Simulation summary

* gas-phase ion-pair formation e⁻ + SiMe2I → SiMeI⁺ + CH3⁻ + e⁻: CCSD(T)//ωB97X-D3(BJ) (remark: not checked against measurements) 0 K thermochemical threshold energy 10.62 eV
* gas-phase dissociative ionization e⁻ + SiMe2(vinyl) → SiMe(vinyl) + CH3⁺ + 2 e⁻: B2GP-PLYP-D3(BJ)//ωB97X-D3(BJ) (remark: not checked against measurements) 0 K thermochemical threshold energy 12.37 eV
* gas-phase ion-pair formation e⁻ + Se(OEt) → Se⁻ + OEt⁺ (rearranged) + e⁻: r2SCAN-D4//ωB97X-D3(BJ) (remark: not checked against measurements) 0 K thermochemical threshold energy 6.72 eV
* gas-phase dissociative electron attachment e⁻ + SnHMe3 → SnMe3⁻ + H: CCSD(T)//ωB97X-D3(BJ) (remark: not checked against measurements) 0 K thermochemical threshold energy 1.64 eV
* gas-phase DEA reaction CrH2 + e⁻ → CrH + H⁻: ωB97M-V//ωB97X-D3(BJ) (remark: not checked against measurements) 0 K thermochemical threshold energy 1.38 eV
* dissociative electron attachment to gas-phase Fe(NO) giving Fe⁻ + NO: B2GP-PLYP-D3(BJ)//ωB97X-D3(BJ) (remark: not checked against measurements; a ground state's spin is unsure) 0 K thermochemical threshold energy 0.56 eV
* dissociative (e,2e) reaction of gas-phase ReO2H leading to neutral ReO2 and the H⁺ ion: B2GP-PLYP-D3(BJ)//ωB97X-D3(BJ) (remark: not checked against measurements; a ground state's spin is unsure) 0 K thermochemical threshold energy 16.84 eV
* GeF4⁻ + H2O channel of dissociative attachment to GeF4(OH2) in the gas phase: PBE0-D3(BJ)//ωB97X-D3(BJ) (remark: not checked against measurements) 0 K thermochemical threshold energy -1.22 eV